Computed values

Q: What does r2SCAN+rVV10 give for Cu3SiTe4 [I-42m]?
A: The closest Cu–Te contact distance is 2.53 Å and the closest Si–Te contact distance is 2.56 Å.

Task: estimate the DFT-r2SCAN result for ZrPd2Cu [Pmmn].
Answer: Bader volume averaged over Zr sites 12.8 Å^3, Bader volume averaged over Pd sites 18.0 Å^3 and Bader volume averaged over Cu sites 13.4 Å^3

Measurements on BaSeO3 (P21/m) find a formation enthalpy of -249.31 kcal/mol (298 K, reaction calorimetry).
Task: estimate the DFT-r2SCAN result for BaSeO3 [Pnma].
Answer: formation energy -2.1 eV atom⁻¹

Q: What does DFT-r2SCAN give for MgAgGa [I4mm]?
A: The density of states at the Fermi level is 0.27 per eV per atom.